Computed values

According to HSE06+D3(BJ), C16H4Cl4N4 (P-1, No. 2) (+0.5% equibiaxial strain in (001)) (remark: doubtful) has a hole mass (harmonic mean over directions) of 1.380 m_e. At the PBEsol level, NaAu3HfTe4 (P-43m) (+3.6% biaxial strain in the (001) plane) shows a hole mass (harmonic mean over directions) of 0.316 m_e, an energy relative to the unstrained cell of 11.67 meV/atom and a mean in-plane stress, positive in tension of 1.729 GPa. According to PBEsol, SrCa2As2 (P-3m1, No. 164) has a hole mass (harmonic mean over directions) of 0.495 m_e, a shear modulus (Hill average) of 21.70 GPa, a Young's modulus (Hill average) of 55.01 GPa, an elastic constant C11 of 72.17 GPa and an elastic constant C12 of 32.51 GPa. At the WC level, orthorhombic Sr2Ge (Pnma) shows a hole mass (harmonic mean over directions) of 0.204 m_e.